Simulation summary

transition-state theory on r2SCAN+rVV10 (no better than guessing on published processes) predicts that the initial uptake of Hf(NO3)4 after the inhibitor aniline (100 Pa; a layer with a one-molecule gap in each cell wherever it stays) on pristine W(110) compared to a-SiO₂ with a surface OH density of 4.1 per nm² (10 Pa precursor partial pressure) (remark: this method missed its lab check on sticking probabilities; first steps on ideal surfaces, not a film's selectivity; one patch of a glass that a learned potential made; the slab has a lower form; this approach missed its lab check on selectivity; uptake on W(110) may be too high) has a log10[uptake rate on W(110) / uptake rate on SiO₂] at 250 °C of 2.6 and a log10[uptake rate on W(110) / uptake rate on SiO₂] at 350 °C of 3.2.